Simulation summary

An O-site vacancy (VO) in Nb7TaLi8O24 in R3 (site 9b at 0.02 0.67 0.22) was studied in DD-RSH-CAM (remark: further charges may be stable), where its transition level above valence band (+2/+1) equals 4.63 eV, its transition level below conduction band (+2/+1) equals 1.57 eV, its transition level above valence band (+1/0) equals 5.37 eV and its transition level below conduction band (+1/0) equals 0.84 eV. Within HSE, a (110)-oriented surface of Ti2KH2F11 in P-1 (top layer F (out of 3 F), then H, F, 2 F (out of 3 F) and K, from the bulk band edges) is found to have an electron affinity of 4.37 eV. Y at the Ca position (YCa) in Ca2Se3O8 in P-1 (site 2i at 0.26 0.54 0.65, in the growth that favours it most) was studied in r2SCAN with HSE06 band edges (remark: further charges may be stable), where its formation energy with Fermi level at valence band top (charge +1) equals -1.95 eV. Cl at the Se position (ClSe) in Al2BiSe4 in P4/nnc was studied in DD-RSH-CAM, where its transition level above valence band (+1/-1) equals 2.43 eV and its transition level below conduction band (+1/-1) equals 0.88 eV. Within r2SCAN+U, a random alloy of CaCrAlO4 in Pnma is found to have a mean nearest neighbour distances (Cr–O) of 2.00 Å and a mean nearest neighbour distances (Al–O) of 1.95 Å. Sn vacancy in 4H-SnS2 in P63mc was studied in r2SCAN+rVV10 with HSE06 band edges, where its transition level above valence band (0/-2) equals 2.07 eV and its transition level below conduction band (0/-2) equals 0.08 eV. Experiment gives undoped CuIn0.75Ga0.25Se2 (alloy, chalcopyrite, I-42d) a band gap of 1.13 eV. Within HSE, a random alloy of CuIn0.75Ga0.25Se2 in I-42d is found to have a calculated band gap of 0.90 eV. Within r2SCAN+rVV10 with HSE06 band edges, a S-site vacancy (VS) in bismuthinite (Bi2S3) in Pnma (site 4c at 0.21 0.25 0.31) (remark: further charges may be stable) is found to have an emission width at 300 K (hole capture at charge 0) of 0.46 eV. N at the Te position (NTe) in AlCdCuTe3 in Cm (site 2a at 0.15 0 0.88, in the growth that favours it most) was studied in r2SCAN+rVV10 with HSE06 band edges, where its formation energy with Fermi level in mid gap equals 2.67 eV. F at the O position (FO) in cristobalite-type BAsO4 was studied in r2SCAN with HSE06 band edges (remark: further charges may be stable), where its zero phonon line (hole capture at charge -1) equals 3.88 eV, its relaxation energy (hole capture at charge -1) equals 1.22 eV, its mean phonon energy (hole capture at charge -1) equals 86 meV, its lower bound on the Huang Rhys factor (hole capture at charge -1) equals 14.2, its classical barrier to nonradiative capture (hole capture at charge -1) equals 1.44 eV and its emission peak if radiative (hole capture at charge -1) equals 2.65 eV. Within r2SCAN with HSE06 band edges, C on N's site in BaSi7N10 in Pc (site 2a at 0.46 0.46 0.15) (remark: further charges may be stable) is found to have a unpaired electrons (charge 0) of 1 and a unpaired electrons (charge -1) of 0.00. Within r2SCAN+rVV10, a (010)-oriented surface of CsSCN in Pnma (top layer CsSCN, then CsSCN) is found to have a tensile surface stress averaged over directions of 0.1 N/m. The (11-23) surface of beta-LaSc3(BO3)4 in R32 (ending in O over 2 O and B, from the bulk band edges) was studied in r²SCAN, where its ionization energy equals 6.49 eV. Within HSE, N at the Te position (NTe) in α-GaGeTe is found to have a transition level above valence band (0/-1) of 0.03 eV and a transition level below conduction band (0/-1) of 0.87 eV. Interstitial Y in tetragonal YOF in P4/nmm was studied in DD-RSH-CAM, where its transition level above valence band (0/-1) equals 7.39 eV and its transition level below conduction band (0/-1) equals 1.02 eV. Within r2SCAN with HSE06 band edges, the O self-interstitial (O_i) in Ga2ZnO4 in Imma (remark: further charges may be stable) is found to have a zero phonon line (hole capture at charge -1) of 2.54 eV and a relaxation energy (hole capture at charge -1) of 1.94 eV. Within r²SCAN, a (010)-oriented surface of orthorhombic AlLuO3 (top layer half a layer of LuO, then O) is found to have a filled surface states above valence top of 1.08 eV, an empty surface states below conduction bottom of 2.02 eV and a tensile surface stress averaged over directions of -0.4 N/m. Within HSE, a (10-1)-oriented surface of Mo2DyCsO8 in P2/c (top layer half a layer of O, then O, from the bulk band edges) (remark: 4f levels left out) is found to have an electron affinity of 3.49 eV. Be on Ga's site next to N on O's site in beta-Ga2O3 in C2/m was studied in r²SCAN, where its metastable transition level above valence band (0/-1) equals 0.97 eV. F on O's site next to interstitial H in cubic Y2O3 in Ia-3 was studied in HSE, where its transition level above valence band (+2/0) equals 3.15 eV, its transition level below conduction band (+2/0) equals 2.51 eV, its transition level above valence band (0/-1) equals 5.36 eV, its transition level below conduction band (0/-1) equals 0.30 eV, its transition level above valence band (-1/-2) equals 5.51 eV and its transition level below conduction band (-1/-2) equals 0.15 eV. Within r2SCAN+rVV10 with HSE06 band edges, a Mo-on-Te antisite defect (MoTe) in MoZnTeO6 in P21212 (in the growth that favours it most) (remark: further charges may be stable) is found to have a formation energy with Fermi level in mid gap of 1.71 eV. Within HSE, a (110)-oriented surface of SrTe3O8 in P42/m (top layer half a layer of Sr, then O, from the bulk band edges) is found to have an electron affinity of 1.97 eV. Within r²SCAN, a (001)-oriented surface of V4La11O26 in P-1 (top layer O, then La and O) is found to have a work function of 2.84 eV. A neutral S-site vacancy (VS) in Al2Ag2SeS3 in C2 (site 4c at 0.25 0.27 0.7, S-rich) was studied in r²SCAN, where its unrelaxed formation energy equals 4.44 eV and its change of net moment equals 0.0 μB. The (001) surface of Zr4NiP in P4/mcc (ending in 4 Zr over NiP and, on the other side, ending in NiP over 4 Zr) was studied in r²SCAN, where its mean surface energy equals 1.84 J/m² and its mean tensile surface stress averaged over directions equals 0.8 N/m. An O-site vacancy (VO) in C15H18N2O2S in P-1 (site 2i at 0.37 0.4 0.71) was studied in r2SCAN+rVV10 with HSE06 band edges, where its unpaired electrons (charge +1) equals 1 and its unpaired electrons (charge 0) equals 0.00. Sm at the Sr position (SmSr) in SrSi7P10 in P1 (in the growth that favours it most) was studied in r2SCAN with HSE06 band edges, where its formation energy with Fermi level in mid gap equals 0.85 eV. Within r2SCAN with HSE06 band edges, the Mg self-interstitial (Mg_i) in ZrMg4N4 in P-1 (in the growth that favours it most) (remark: further charges may be stable) is found to have a formation energy with Fermi level at valence band top (charge +2) of -1.07 eV and a formation energy with Fermi level at valence band top (charge +1) of 1.00 eV. Within r²SCAN, a neutral Sn vacancy in LaNiSn in Pnma (Sn-rich) is found to have a unrelaxed formation energy of 3.15 eV and a change of net moment of 0.0 μB. The (0001) surface of YOCl in R-3m (ending in Cl over Y) was studied in r2SCAN+rVV10, where its outer atoms move out from slab middle (Cl) equals 0.01 Å. Within HSE, a Ge-site vacancy (VGe) in Li4GeO4 in Cmcm (remark: further charges may be stable) is found to have a transition level above valence band (-2/-4) of 4.42 eV and a transition level below conduction band (-2/-4) of 1.77 eV. Within r²SCAN, Sc at the Ga position neighboring F at the N position (ScGa–FN) in GaN is found to have a binding energy (positive if they attract) (F_N(+2) + Sc_Ga(0) → F_N–Sc_Ga(+2)) of 0.33 eV and a binding energy (positive if they attract) (F_N(0) + Sc_Ga(0) → F_N–Sc_Ga(0)) of 0.55 eV.